NH2 on AlN(0001) with the top Al atoms 75% OH- and 25% H2O-covered, adsorbed as the whole molecule, 1.00 per square nanometre
functional: HSE06-D3//r2SCAN+rVV10
remark: not checked against measurements; the slab has an unscreened polarization field; the surface is metastable, as it has a lower form
electronic adsorption energy ΔE_ads, exothermic negative: -0.43 eV

Ru2Al3 (I4/mmm)
functional: optB86b-vdW on r2SCAN geometries
E_form: -0.7 eV atom⁻¹

abstraction HfF4(g) + GeH3(g) → HfF3(g) + GeH3F(g)
functional: ωB97X-D3(BJ)
ΔS of reaction at 1 bar and 298 K: 14.1 J/(mol K)
ΔZPVE from reactants to products: 6.8 kJ/mol

cobalt disilicide (Fm-3m), Pd_i
functional: PBEsol on r2SCAN geometries
remark: not checked against measurements; it pushes an atom of Co off its site
E_sol(Pd) vs. bulk Pd: -0.23 eV

crystalline BaF2 (Fm-3m), etch reaction BaF2(s) + 2 PMe3(g) → BaF2(PMe3)2(g)
functional: r2SCAN+rVV10
ΔE_overall per atom removed: 2.83 eV

gas-phase oxygen transfer Rh(acac)(cod) + N2O → RhO(acac)(cod) + N2, acac: acetylacetonate, cod: 1,5-cyclooctadiene
functional: transition-state theory with Eckart tunneling on PW6B95-D3(BJ)//ωB97X-D3(BJ)
remark: the same calculation in ωB97M-V missed its lab check on rates; needs a change of spin, so may be far slower; a far lower saddle may exist
log10 k (k in cm³ molecule⁻¹ s⁻¹, 100 °C, triplet path, high-pressure limit): -38.6
log10 k (k in cm³ molecule⁻¹ s⁻¹, 200 °C, triplet path, high-pressure limit): -33.1
log10 k (k in cm³ molecule⁻¹ s⁻¹, 300 °C, triplet path, high-pressure limit): -29.5
log10 k (k in cm³ molecule⁻¹ s⁻¹, 400 °C, triplet path, high-pressure limit): -27.0

a-InZnO (In:Zn = 1:2), O atom (of a hydroxyl; neighbours Zn at 1.93 Å (which has 4 O), In at 2.27 Å (7 O), Zn at 2.36 Å (5 O); H at 0.986 Å; 0.99 Å from the defect) at interstitial H (charge -1; as a hydroxyl; nearest metals Zn at 2.2 Å, Zn at 2.4 Å, Zn at 2.5 Å, In at 2.7 Å and In at 2.7 Å)
functional: DFT (r2SCAN)
remark: such values missed their lab check; a learned potential made the glass; metals trap two of the electrons, and in HSE06 such forms are almost never as stable as charge +1; includes a lasting rearrangement of the glass
C_Q(¹⁷O): -4.58 MHz
quadrupolar asymmetry parameter η_Q: 0.61

monoclinic HfO2 (P21/c), Ba on Hf's site next to F on O's site, in its lowest form at each charge
functional: hybrid DFT (HSE06)
remark: a charge isn't stable at this strain; not checked against measurements
strain-induced shift in formation energy under +2% in-plane biaxial strain on (001), q = -3, E_F = E_VBM: -711 meV